Computed values

Compound  Symmetry  System  Method  Remark  Initial-state Te 3d core-level binding-energy shift relative to the perfect crystal, averaged over 4 atoms 3.1 Å from the defect center [eV]  Initial-state Cd 3d core-level binding-energy shift relative to the perfect crystal, averaged over 11 atoms 4.7 Å from the defect center [eV]  Initial-state Te 3d core-level binding-energy shift relative to the perfect crystal, averaged over 4 atoms 5.4 Å from the defect center [eV]
zinc-blende CdTe  F-43m  substitutional Pb impurity at the Cd site (PbCd), in the q = 0 charge state  r2SCAN  such values missed their lab check, which had only other elements  -0.15  0.00  0.03